Computed values

Ga6NiLa2 (Fm-3m), (110) slab, 9.4 Å thick
functional: PBEsol
WF: 3.9 eV

ordered InAs0.25Sb0.75 (Pm), neutral vacant Sb site (Va_Sb) (site 3 of 3), 32-site supercell, all Δμ = 0 relative to the elemental phases
functional: r2SCAN
remark: doubtful
energy of formation: 2.2 eV

Sn2La9Mg (P4/mmm), neutral vacant La site (Va_La) (site 4 of 4), 24-site supercell, all Δμ = 0 relative to the elemental phases
functional: r2SCAN
energy of formation: 1.2 eV

Hf2Pt9Bi (P4/mmm), neutral Pt vacancy (site 1 of 4), 24-atom cell, from the pure elements
functional: optB88-vdW
remark: doubtful: it includes the strain energy of another functional's geometry
energy of formation: 0.1 eV

Ni4Pt3CoFe (Cm)
functional: HSE06
calculated band gap: 0.0 eV

RuLaSbO6 (P312)
functional: sX-LDA
magnetic moment per atom: 0.2 μ_B/atom

ZrReSe4, Bi substituting for Re in a sheet, 1 in 6
functional: r2SCAN
length of lattice vector a: 7.225 Å
lattice constant b: 12.49 Å
thickness d from the bottommost to the topmost atom: 3.728 Å
average distance from the impurity site to the 7 nearest atoms: 2.976 Å
change in the in-plane area per atom: 5.290 %

PdSe, film with its surfaces parallel to the (11-20) planes, around 11 Å in thickness
functional: PBEsol
WF: 5.2 eV

Sc2InN3 (Pmmn), (010) surface, 4.5 Å film
functional: WC
VBM depth below vacuum: 3.7 eV

Cd2HgZn3S6 (P3m1), neutral Cd vacancy (site 1 of 2), 36-atom cell
functional: RS-DDH
remark: doubtful: a hybrid seldom loses a moment, so this one has probably kept a false state from its start
calculated largest energy gap near the Fermi level: 1.236 eV
calculated E_gap (HOMO-LUMO): 0.000 eV
M_tot per cell: 0.000 μ_B
highest spin moment of any atom: 0.031 μ_B

SnSiTe3 (P-1), In-for-Sn substitution (In_Sn), 1 out of 6
functional: vdW-DF-cx
calculated E_gap (HOMO-LUMO): 0.000 eV

ZrSnGe2O7 (C2), neutral vacant O site (Va_O) (site 3 of 4), 33-site supercell, all Δμ = 0 relative to the elemental phases
functional: HSE06
energy of formation: 3.8 eV

ordered ZrS0.5Se1.5 (Pmn21), isolated sheet, thickness of 4 layers
functional: HSE06+D3
remark: doubtful
conduction band minimum below the vacuum level: 5.0 eV

wurtzite CdSe (P63mc), vanadium-for-Cd substitution, 1 out of 18
functional: r2SCAN
remark: doubtful: the k-mesh, or the interpolation on it, may be too coarse
average distance from the impurity site to the 4 nearest atoms: 2.521 Å

CdI2, Hg-for-Cd substitution (Hg_Cd) in a sheet, 1 out of 12
functional: r2SCAN
VBM depth below vacuum: 6.6 eV

Pb4Cd2Se3Te3 (Cm), neutral Pb vacancy (site 2 of 4), 36-atom cell
functional: HSE06
calculated largest energy gap near the Fermi level: 0.876 eV
calculated E_gap (HOMO-LUMO): 0.000 eV

Al2InB2As5 (R3m), (11-20) slab, 5.7 Å thick
functional: r2SCAN
VBM depth below vacuum: 4.6 eV

SrRbSb (P4/nmm), (100) slab, 11.2 Å thick
functional: HSE06
VBM depth below vacuum: 3.3 eV

Al4Pt3IrY2 (P-4m2)
functional: MS0
density of states within about 0.4 eV of the Fermi energy: 0.513 states/eV per atom

Li3Ca3Zn5Sn (Imm2)
functional: r2SCAN
remark: doubtful: the cell and its end members may not have kept one structure
enthalpy of mixing ΔH_mix from the Immm end members Ca6Zn5Sn and Li6Zn5Sn: 54.13 meV per atom

Sc4SiTe3 (I4/mmm), (100) slab, 5.7 Å thick
functional: HSE06
calculated band gap: 0.0 eV

TiAu4 (I4/m), (100) surface, 6.5 Å film
functional: PBEsol
WF: 5.2 eV

NaPoSe2 (I41/amd), (110) slab, 8.4 Å thick
functional: HSE06
calculated E_g (direct): 0.794 eV

Al3GaGe2O10 (Cm)
functional: PBEsol
CBM effective mass: 0.37 m0

BeSrAsH (P3m1), (11-20) slab, 9.9 Å thick
functional: LDA
remark: doubtful: it includes the strain energy of another functional's geometry
surface formation energy: 1.0 J m⁻²

SnMoTi (I4/mmm), (110) slab, 4.4 Å thick
functional: HSE06
WF: 4.1 eV

ordered Mg0.75Zn0.25Cu2 (Cm)
functional: PBEsol
density of states within about 0.4 eV of the Fermi energy: 0.371 states/eV per atom

Nb5Cr4Fe (P4/mmm), (110) surface, 8.6 Å film
functional: r2SCAN+rVV10
remark: doubtful: it includes the strain energy of another functional's geometry
surface formation energy: 2.6 J m⁻²

Zn2Cd3MgTe6 (Cm)
functional: PBEsol
mean atomic volume: 32 Å3/atom

SnHgK2Se4 (I-42m), (100) slab, 12.0 Å thick
functional: MS1
remark: doubtful: it includes the strain energy of another functional's geometry
surface formation energy: 0.2 J m⁻²

VRh (P4/mmm), (110) surface, 3.8 Å film
functional: PBEsol
WF: 4.6 eV

YGaN2 (P3m1), (11-20) surface, 3.5 Å film
functional: HSE06
mean distance to the closest neighbouring atom: 1.923 Å
separation of the film's two opposite outermost atomic planes: 1.996 Å
shortest interatomic distance: 1.853 Å